Relaxed structures from a DFT study of these cases:
- the etch step (*Ge)(*GeH)2GeF + F2(g) → (*Ge)(*GeH)GeF2 + *GeHF (F2 breaking the Ge-Ge chain bond) on Ge(110), with one H on each top Ge atom
- the etch step F2(g) → F (on the site's neighbour Ge) + F (on the site's own Ge), with the surface's Ge-Ge (the named bond) parted (the first reaction of F2 near the Ge-Ge chain bond of (*Ge)(*GeH)2GeF) on Ge(110), with one H on each top Ge atom

They can include metastable forms, forms that only their symmetry keeps from distorting, and reference structures, such as a clean host or a free molecule. Many lattices were held, and may come from another functional. Learned potentials proposed many of the starting structures, and made any amorphous part.

A slab (3 F, 60 Ge and 23 H atoms), relaxed in r2SCAN+rVV10 with the first 24 atoms held:
86
Lattice="11.9997 0 0 0 11.3135 0 0 0 22.5" pbc="T T F"
H 2 0.518 6
H 6 0.518 6
H 10 0.518 6
H 0 3.724 6
H 4 3.724 6
H 8 3.724 6
H 2 6.175 6
H 6 6.175 6
H 10 6.175 6
H 0 9.381 6
H 4 9.381 6
H 8 9.381 6
Ge 2 1.414 7.253
Ge 6 1.414 7.253
Ge 10 1.414 7.253
Ge 0 2.828 7.253
Ge 4 2.828 7.253
Ge 8 2.828 7.253
Ge 2 7.071 7.253
Ge 6 7.071 7.253
Ge 10 7.071 7.253
Ge 0 8.485 7.253
Ge 4 8.485 7.253
Ge 8 8.485 7.253
Ge 2.009 0.01 9.238
Ge 6 0.001 9.237
Ge 10 0 9.242
Ge 3.997 4.244 9.243
Ge 7.996 4.246 9.238
Ge 11.996 4.237 9.234
Ge 1.991 5.653 9.233
Ge 5.995 5.659 9.24
Ge 10.003 5.658 9.235
Ge 0.011 9.915 9.227
Ge 3.999 9.899 9.243
Ge 7.999 9.905 9.234
Ge 2.002 1.412 11.244
Ge 5.992 1.416 11.237
Ge 9.997 1.408 11.242
Ge 3.997 2.832 11.246
Ge 8.006 2.826 11.234
Ge 11.994 2.823 11.228
Ge 1.99 7.059 11.227
Ge 5.994 7.074 11.233
Ge 10.027 7.115 11.197
Ge 0.016 8.525 11.229
Ge 3.982 8.475 11.235
Ge 8 8.488 11.225
Ge 11.989 4.235 13.215
Ge 8.043 4.334 13.155
Ge 1.994 5.625 13.213
Ge 6.008 5.678 13.241
Ge 10.046 5.733 13.19
Ge 7.996 9.874 13.24
Ge 11.994 9.937 13.239
Ge 5.975 11.235 13.176
Ge 2.007 0.014 13.251
Ge 9.962 0.016 13.258
Ge 4.025 4.237 13.25
Ge 3.958 9.839 13.263
Ge 1.976 1.447 15.227
Ge 11.974 2.808 15.191
Ge 1.959 7.029 15.182
Ge 5.997 7.067 15.238
Ge 10.008 7.14 15.194
Ge 3.958 8.389 15.246
Ge 0.014 8.495 15.195
Ge 7.979 8.477 15.233
Ge 5.607 1.067 15.303
Ge 9.954 1.429 15.257
Ge 3.958 2.87 15.28
Ge 8.445 3.336 15.322
F 6.819 3.336 16.068
F 7.091 0.808 16.221
H 9.126 4.358 16.247
F 4.669 11.233 16.263
H 11.981 3.732 16.435
H 1.903 6.12 16.435
H 1.927 0.554 16.485
H 9.953 0.578 16.542
H 3.982 3.746 16.539
H 6.028 6.133 16.47
H 10.069 6.252 16.458
H 0.052 9.382 16.463
H 7.987 9.4 16.471
H 3.861 9.172 16.561

A slab (3 F, 60 Ge and 23 H atoms), relaxed in r2SCAN+rVV10 with the first 24 atoms held:
86
Lattice="11.9997 0 0 0 11.3135 0 0 0 25" pbc="T T F"
H 2 0.518 6
H 6 0.518 6
H 10 0.518 6
H 0 3.724 6
H 4 3.724 6
H 8 3.724 6
H 2 6.175 6
H 6 6.175 6
H 10 6.175 6
H 0 9.381 6
H 4 9.381 6
H 8 9.381 6
Ge 2 1.414 7.253
Ge 6 1.414 7.253
Ge 10 1.414 7.253
Ge 0 2.828 7.253
Ge 4 2.828 7.253
Ge 8 2.828 7.253
Ge 2 7.071 7.253
Ge 6 7.071 7.253
Ge 10 7.071 7.253
Ge 0 8.485 7.253
Ge 4 8.485 7.253
Ge 8 8.485 7.253
Ge 2.006 0.006 9.238
Ge 6 -0.001 9.24
Ge 4 4.243 9.242
Ge 7.996 4.241 9.243
Ge 11.997 4.236 9.236
Ge 1.993 5.652 9.232
Ge 5.998 5.657 9.238
Ge 10.002 5.656 9.236
Ge 0.01 9.909 9.232
Ge 3.997 9.897 9.244
Ge 7.997 9.899 9.238
Ge 9.999 11.309 9.239
Ge 2.003 1.407 11.243
Ge 5.99 1.408 11.247
Ge 9.996 1.4 11.242
Ge 3.998 2.827 11.244
Ge 8.004 2.819 11.242
Ge 11.993 2.816 11.229
Ge 1.991 7.054 11.231
Ge 5.996 7.068 11.235
Ge 10.025 7.11 11.201
Ge 0.016 8.519 11.236
Ge 3.984 8.469 11.235
Ge 8 8.485 11.233
Ge 4.03 4.229 13.248
Ge 11.987 4.23 13.214
Ge 8.046 4.323 13.168
Ge 1.996 5.613 13.211
Ge 6.012 5.671 13.242
Ge 10.046 5.729 13.195
Ge 11.997 9.932 13.245
Ge 5.974 11.229 13.191
Ge 2.007 0.012 13.252
Ge 9.962 0.009 13.259
Ge 3.956 9.832 13.262
Ge 7.996 9.867 13.251
Ge 1.978 1.447 15.227
Ge 11.976 2.806 15.192
Ge 1.968 7.015 15.182
Ge 6.002 7.058 15.24
Ge 10.022 7.135 15.202
Ge 3.963 8.379 15.242
Ge 0.03 8.489 15.199
Ge 7.988 8.467 15.244
Ge 5.6 1.06 15.32
Ge 9.961 1.418 15.259
Ge 3.959 2.872 15.282
Ge 8.453 3.324 15.337
F 6.832 3.331 16.091
F 7.073 0.802 16.253
H 9.141 4.341 16.261
F 4.643 11.229 16.265
H 11.982 3.727 16.439
H 1.917 6.108 16.436
H 1.927 0.558 16.486
H 9.963 0.559 16.538
H 3.98 3.76 16.533
H 6.026 6.123 16.47
H 10.085 6.245 16.463
H 0.071 9.374 16.469
H 7.991 9.393 16.48
H 3.865 9.16 16.558

A slab (3 F, 60 Ge and 23 H atoms), relaxed in r2SCAN+rVV10 with the first 24 atoms held:
86
Lattice="11.9997 0 0 0 11.3135 0 0 0 27.5" pbc="T T F"
H 2 0.518 6
H 6 0.518 6
H 10 0.518 6
H 0 3.724 6
H 4 3.724 6
H 8 3.724 6
H 2 6.175 6
H 6 6.175 6
H 10 6.175 6
H 0 9.381 6
H 4 9.381 6
H 8 9.381 6
Ge 2 1.414 7.253
Ge 6 1.414 7.253
Ge 10 1.414 7.253
Ge 0 2.828 7.253
Ge 4 2.828 7.253
Ge 8 2.828 7.253
Ge 2 7.071 7.253
Ge 6 7.071 7.253
Ge 10 7.071 7.253
Ge 0 8.485 7.253
Ge 4 8.485 7.253
Ge 8 8.485 7.253
Ge 6 -0.001 9.24
Ge 9.993 0.005 9.237
Ge 0.003 4.236 9.234
Ge 4.002 4.241 9.24
Ge 7.998 4.242 9.243
Ge 1.998 5.658 9.237
Ge 6 5.658 9.24
Ge 10.005 5.65 9.232
Ge 4.004 9.897 9.24
Ge 8.002 9.896 9.244
Ge 11.989 9.909 9.23
Ge 2.002 11.306 9.238
Ge 2.006 1.397 11.242
Ge 6.012 1.407 11.246
Ge 9.999 1.406 11.241
Ge 0.01 2.814 11.225
Ge 3.997 2.817 11.236
Ge 8.004 2.825 11.244
Ge 1.978 7.111 11.203
Ge 6.008 7.068 11.238
Ge 10.01 7.052 11.23
Ge 4.004 8.485 11.236
Ge 8.019 8.471 11.238
Ge 11.985 8.518 11.233
Ge 0.017 4.226 13.212
Ge 3.958 4.322 13.16
Ge 10.005 5.608 13.209
Ge 1.957 5.726 13.197
Ge 5.991 5.669 13.243
Ge 0.005 9.933 13.241
Ge 6.027 11.23 13.192
Ge 2.04 0.01 13.264
Ge 9.993 0.011 13.251
Ge 7.971 4.224 13.251
Ge 8.044 9.83 13.27
Ge 4.006 9.867 13.255
Ge 10.026 1.444 15.228
Ge 0.027 2.807 15.194
Ge 10.035 7.01 15.181
Ge 1.98 7.132 15.205
Ge 5.999 7.053 15.245
Ge 4.015 8.464 15.248
Ge 11.972 8.485 15.193
Ge 6.4 1.057 15.323
Ge 2.041 1.42 15.267
Ge 8.044 2.868 15.289
Ge 3.553 3.326 15.329
Ge 8.038 8.374 15.252
F 5.173 3.329 16.087
F 4.918 0.796 16.243
H 2.868 4.354 16.244
F 7.346 11.222 16.275
H 0.017 3.733 16.436
H 10.099 6.105 16.437
H 10.073 0.551 16.487
H 8.022 3.751 16.544
H 5.971 6.117 16.475
H 1.914 6.244 16.468
H 4.009 9.385 16.488
H 11.931 9.37 16.463
H 2.042 0.566 16.55
H 8.138 9.152 16.57

A slab (3 F, 60 Ge and 23 H atoms), relaxed in r2SCAN+rVV10 with the first 24 atoms held:
86
Lattice="11.9997 0 0 0 11.3135 0 0 0 27.5" pbc="T T F"
H 2 0.518 6
H 6 0.518 6
H 10 0.518 6
H 0 3.724 6
H 4 3.724 6
H 8 3.724 6
H 2 6.175 6
H 6 6.175 6
H 10 6.175 6
H 0 9.381 6
H 4 9.381 6
H 8 9.381 6
Ge 2 1.414 7.253
Ge 6 1.414 7.253
Ge 10 1.414 7.253
Ge 0 2.828 7.253
Ge 4 2.828 7.253
Ge 8 2.828 7.253
Ge 2 7.071 7.253
Ge 6 7.071 7.253
Ge 10 7.071 7.253
Ge 0 8.485 7.253
Ge 4 8.485 7.253
Ge 8 8.485 7.253
Ge 2.008 0.007 9.238
Ge 3.997 4.243 9.243
Ge 7.995 4.242 9.24
Ge 11.994 4.237 9.233
Ge 1.991 5.651 9.231
Ge 5.996 5.657 9.24
Ge 10 5.657 9.236
Ge 0.012 9.91 9.23
Ge 3.998 9.896 9.245
Ge 7.998 9.902 9.234
Ge 5.999 11.312 9.238
Ge 10 11.307 9.237
Ge 2.002 1.409 11.242
Ge 5.989 1.408 11.241
Ge 9.997 1.399 11.238
Ge 3.997 2.827 11.244
Ge 8.004 2.817 11.233
Ge 11.992 2.817 11.224
Ge 1.99 7.053 11.228
Ge 5.992 7.068 11.237
Ge 10.024 7.111 11.199
Ge 0.016 8.519 11.233
Ge 3.982 8.469 11.236
Ge 7.997 8.483 11.224
Ge 11.985 4.232 13.209
Ge 8.04 4.323 13.157
Ge 1.997 5.611 13.207
Ge 6.006 5.67 13.243
Ge 10.04 5.728 13.192
Ge 7.995 9.865 13.242
Ge 11.993 9.933 13.241
Ge 5.973 11.225 13.182
Ge 2.005 0.012 13.251
Ge 9.959 0.01 13.256
Ge 4.028 4.223 13.254
Ge 3.953 9.83 13.267
Ge 1.975 1.444 15.228
Ge 11.974 2.809 15.187
Ge 1.963 7.013 15.179
Ge 5.999 7.056 15.242
Ge 10.014 7.134 15.2
Ge 3.959 8.377 15.25
Ge 0.024 8.485 15.193
Ge 7.981 8.468 15.238
Ge 5.608 1.052 15.311
Ge 9.959 1.423 15.255
Ge 3.962 2.86 15.288
Ge 8.449 3.329 15.324
F 6.831 3.342 16.084
F 7.096 0.805 16.225
H 9.139 4.354 16.238
F 4.674 11.219 16.276
H 11.98 3.732 16.432
H 1.902 6.104 16.433
H 1.921 0.55 16.485
H 9.961 0.57 16.538
H 3.991 3.739 16.545
H 6.031 6.122 16.472
H 10.079 6.245 16.463
H 0.067 9.37 16.463
H 7.987 9.393 16.474
H 3.857 9.158 16.566

A slab (3 F, 60 Ge and 23 H atoms), relaxed in r2SCAN+rVV10 with the first 24 atoms held:
86
Lattice="11.9997 0 0 0 11.3135 0 0 0 27.5" pbc="T T F"
H 2 0.518 6
H 6 0.518 6
H 10 0.518 6
H 0 3.724 6
H 4 3.724 6
H 8 3.724 6
H 2 6.175 6
H 6 6.175 6
H 10 6.175 6
H 0 9.381 6
H 4 9.381 6
H 8 9.381 6
Ge 2 1.414 7.253
Ge 6 1.414 7.253
Ge 10 1.414 7.253
Ge 0 2.828 7.253
Ge 4 2.828 7.253
Ge 8 2.828 7.253
Ge 2 7.071 7.253
Ge 6 7.071 7.253
Ge 10 7.071 7.253
Ge 0 8.485 7.253
Ge 4 8.485 7.253
Ge 8 8.485 7.253
Ge 2.017 0.013 9.233
Ge 7.988 4.232 9.239
Ge 11.992 4.234 9.231
Ge 1.995 5.636 9.224
Ge 5.993 5.653 9.239
Ge 9.994 5.651 9.228
Ge 0.023 9.929 9.215
Ge 4.007 9.904 9.242
Ge 7.988 9.907 9.235
Ge 9.997 11.306 9.234
Ge 6.003 0.022 9.268
Ge 4.002 4.225 9.255
Ge 10.039 7.165 11.142
Ge 9.991 1.4 11.231
Ge 11.993 2.808 11.218
Ge 1.988 7.041 11.213
Ge 5.979 7.068 11.234
Ge 0.035 8.535 11.203
Ge 3.966 8.463 11.222
Ge 7.983 8.492 11.226
Ge 2.001 1.395 11.25
Ge 5.998 1.388 11.324
Ge 4.004 2.807 11.265
Ge 8.008 2.833 11.252
Ge 8.161 4.472 13.072
Ge 10.136 5.823 13.13
Ge 0.001 4.244 13.184
Ge 2.02 5.604 13.196
Ge 6.024 5.657 13.23
Ge 11.975 9.894 13.245
Ge 9.955 11.301 13.234
Ge 4.037 4.199 13.273
Ge 3.913 9.787 13.27
Ge 7.975 9.853 13.262
Ge 5.916 11.169 13.276
Ge 1.972 11.303 13.26
F 6.708 2.507 14.377
Ge 8.287 3.157 15.071
Ge 1.882 1.436 15.229
Ge 9.954 1.43 15.206
Ge 11.926 2.843 15.175
Ge 1.953 6.976 15.186
Ge 5.991 7.041 15.228
Ge 10.017 7.098 15.202
Ge 7.986 8.435 15.242
Ge 0.023 8.459 15.222
Ge 3.861 2.821 15.301
Ge 3.939 8.344 15.256
Ge 5.491 1.023 15.391
H 11.926 3.748 16.432
H 7.852 3.781 16.405
H 1.883 6.052 16.426
H 10.033 6.08 16.372
F 4.632 11.192 16.446
H 1.82 0.549 16.491
H 9.867 0.631 16.521
F 6.888 1.141 16.471
H 6.023 6.102 16.46
H 0.081 9.365 16.476
H 7.995 9.358 16.483
H 3.875 3.71 16.556
H 3.853 9.14 16.563
